First-principles data

According to r²SCAN+rVV10, glassy S-Se-As-Te (28 at.% Se, 27 at.% As and 14 at.% Te, balance S) (remark: a learned potential made the glass) has a material density of 4.007 g/cc, an elastic modulus of 15.5 GPa, a mean coordination of 2.28, a mean nearest-neighbour bond distance of 2.386 Å and a formation energy per atom (E_form) of 0.00130 eV per atom.
At the DFT (r2SCAN) level, amorphous Mg52Si48 oxide (remark: a learned potential made the glass) shows a formation energy per atom (ΔEf) of -2.922 eV per atom.
According to r²SCAN+rVV10, glassy zirconium tantalum hafnium oxide (Zr0.48Ta0.42Hf0.1O2.21) (remark: a learned potential made the glass) has a material density of 7.149 g/cc, an elastic modulus of 125 GPa, a ⟨CN_cation⟩ of 6.32, a mean nearest-neighbour bond distance of 2.074 Å and a formation energy per atom (E_form) of -3.38 eV per atom.
At the r²SCAN+rVV10 level, glassy SiBON (38.3 at.% Si, 3.3 at.% B, 11.7 at.% O and 46.7 at.% N) (remark: a learned potential made the glass) shows a material density of 2.880 g/cc, an elastic modulus of 214 GPa, a ⟨CN_cation⟩ of 3.95, a mean nearest-neighbour bond distance of 1.708 Å and a formation energy per atom (E_form) of -1.36 eV per atom.
At the hybrid DFT (HSE06) level, glassy S-Ge (33 at.% Ge, balance S) (remark: a learned potential made the glass) shows a calculated electronic band gap ignoring tail states of 2.94 eV.
At the r²SCAN with HSE06's shift level, amorphous Sb19Si12Se41Te28 (remark: a learned potential made the glass; this method failed a lab check: Tauc gap, between like materials) shows a calculated Tauc gap of 1.16 eV.
At the r²SCAN+rVV10 level, glassy B-C-Si-O (20 at.% C, 20 at.% Si and 7 at.% O, balance B, density 2.024 g/cm³) (remark: a learned potential made the glass) shows an elastic modulus of 133 GPa, a mean nearest-neighbour bond distance of 1.798 Å, a formation energy per atom (E_form) of 0.0807 eV per atom and a hydrostatic pressure P of -3.9 GPa.
At the r²SCAN+rVV10 level, glassy hafnium aluminum zirconium lanthanum oxide (Hf0.42Al0.29Zr0.2La0.09O1.81) (remark: a learned potential made the glass) shows a material density of 6.842 g/cc, an elastic modulus of 140 GPa, a ⟨CN_cation⟩ of 5.97, a mean nearest-neighbour bond distance of 2.091 Å and a formation energy per atom (E_form) of -3.59 eV per atom.
At the DFT (r2SCAN) level, glassy indium tin tungsten oxide (In0.42Sn0.4W0.18O1.97) (remark: a learned potential made the glass) shows a total dielectric constant (electronic + ionic) of 14.9.
According to r²SCAN+rVV10, glassy Se-Sb-S (37 at.% Sb and 25 at.% S, balance Se) (remark: a learned potential made the glass) has a material density of 4.711 g/cc, an elastic modulus of 19.2 GPa, a mean nearest-neighbour bond distance of 2.571 Å and a formation energy per atom (E_form) of -0.171 eV per atom.
According to r²SCAN with HSE06's shift, glassy indium gallium zinc tin oxide (In0.39Ga0.29Zn0.19Sn0.13O1.47) (remark: a learned potential made the glass) has a real part of the refractive index at 633 nm of 2.064.
At the r²SCAN+rVV10 level, amorphous As20Se57Te23 (remark: a learned potential made the glass) shows a material density of 4.788 g/cc, an elastic modulus of 16.6 GPa, a mean coordination of 2.26, a mean nearest-neighbour bond distance of 2.510 Å and a formation energy per atom (E_form) of 0.0378 eV per atom.
At the r²SCAN with HSE06's shift level, glassy ScHfLaAlON (12.3 at.% Sc, 11.4 at.% Hf, 11.4 at.% La, 7.2 at.% Al, 34.6 at.% O and 23.1 at.% N) (remark: a learned potential made the glass) shows a calculated Tauc gap of 3.51 eV and a real part of the refractive index at 633 nm of 2.286.
At the r²SCAN with HSE06's shift level, glassy SiAlON (32.3 at.% Si, 8.6 at.% Al, 22.5 at.% O and 36.7 at.% N) (remark: a learned potential made the glass) shows a calculated Tauc gap of 4.96 eV and a real part of the refractive index at 633 nm of 1.854.
According to DFT (r2SCAN), glassy Si3N2 (density 2.550 g/cm³) (remark: a learned potential made the glass) has a total dielectric constant (electronic + ionic) of 11.0.
According to r²SCAN with HSE06's shift, amorphous Si33Sr29B21Al17 oxide (remark: a learned potential made the glass) has a calculated Tauc gap of 6.38 eV and a real part of the refractive index at 633 nm of 1.600.